DFT results

At the MS2 level, cuprite (Cu$_2$O) shows a calculated minimum direct band gap of 0.596 eV. In experiments on it, the band gap is 2.1 eV (direct).
According to DFT-HSE06, rock salt CdS (space group Fm$\bar{3}$m, cubic) has a calculated minimum direct band gap of 2.760 eV. Experiment gives CdS (greenockite, P63mc) a band gap of 2.4 eV.